DFT results

Task: estimate the r2SCAN meta-GGA result for SrMg6In6 (C2/m).
Answer: a 12.10 Å, b 9.854 Å and length of lattice vector c 6.263 Å

Q: What does r2SCAN+rVV10 give for substitutional germanium on the mercury site in montroydite (HgO) (1/16 substitution)?
A: The a is 6.629 Å, the b is 5.270 Å, the length of lattice vector c is 3.636 Å, the average distance from the dopant site to its 2 nearest neighbors is 1.752 Å and the volumetric strain based on volume per atom is -1.358 %.

Q: What does DFT (PBEsol) give for substitutional tantalum on the uranium site in KU2Se6 (#71) (dopant: Ta, 25%)?
A: The near-Fermi-level density of states (DOS, window half-width ≈ 0.4 eV) is 1.081 states/eV per atom, the electron spin polarization in an energy window around EF is 80.04 %, the net spin magnetic moment per cell is 6.444 μB and the maximum spin magnetic moment on a single atom is 1.839 μB.

Task: estimate the HSE06 hybrid DFT result for K2AgAuZrTe4 (#21).
Answer: density 5.339 g/cm3, average nearest-neighbour interatomic distance 2.989 Å, a 6.342 Å, b 14.77 Å, length of lattice vector c 6.540 Å and average distance between Ag and its 4 nearest neighbours 2.827 Å

Task: estimate the r2SCAN meta-GGA result for substitutional arsenic on the phosphorus site in BaSrPd2P2 (#164) (1/8 substitution).
Answer: near-Fermi-level density of states (DOS, window half-width ≈ 0.4 eV) 0.533 states/eV per atom

Q: What does HSE06 hybrid DFT give for the (010) Sc3Hf2NbN6 surface (#12) (4.7 Å slab)?
A: The near-Fermi-level density of states (DOS, window half-width ≈ 0.2 eV) is 0.449 states/eV per atom.

Q: What does HSE06 hybrid DFT give for LaZnGa3 (#11)?
A: The computed band gap is 0.00 eV.

Task: estimate the DFT (PBEsol) result for Sc3GaAlN5 (Imm2) (remark: without LO-TO splitting).
Answer: highest optical phonon frequency at Γ 702 cm⁻¹

Q: What does DFT (PBEsol) give for LaPt2Ge (#63)?
A: The near-Fermi-level density of states (DOS, window half-width ≈ 0.2 eV) is 0.712 states/eV per atom.

Task: estimate the MACE-MPA-0 (machine-learned potential) result for substitutional tin on the phosphorus site (3-fold site) in BaP3 (#12) (1/24 substitution).
Answer: substitutional energy 0.57 eV

Task: estimate the HISS result for the (001) Tl2HgSiTe4 surface (#121) (17.5 Å slab).
Answer: work function φ 5.46 eV

Task: estimate the r2SCAN meta-GGA result for the (010) MnFe4 surface (#69) (5.9 Å slab) (remark: doubtful).
Answer: magnetization M 2.55 μB/atom

Task: estimate the DFT (PBEsol) result for the (010) HgZn2S3 surface (#36) (10.2 Å slab).
Answer: computed lowest direct band-gap energy E_dir 1.085 eV

Q: What does DFT (PBEsol) give for Pb4SnSe2Te3 (#44) (remark: without LO-TO splitting)?
A: The highest optical phonon frequency at Γ is 131 cm⁻¹.

Q: What does r2SCAN+D3(BJ) give for the (010) surface of Zr2Ru3PdSi3 (Amm2) (5.4 Å film)?
A: The work function φ is 3.83 eV.

Q: What does PET-OMat-S (machine-learned potential) give for a neutral silicon-site vacancy (next to 4 Mo, 6 Si, 1 Ta and 1 Ti) in TiMo2TaSi4 (#25) (pure-element reservoirs, 32-atom supercell)?
A: The defect formation enthalpy ΔHf is 2.21 eV.